{"formula": "cubic diamond (C)", "case": "defect pair of substitutional Si and substitutional P", "xc": "r2SCAN meta-GGA", "association energy (P_C[1+] + Si_C[0] -> (P_C-Si_C)[1+], energy cost of separating the pair) [eV]": -1.87}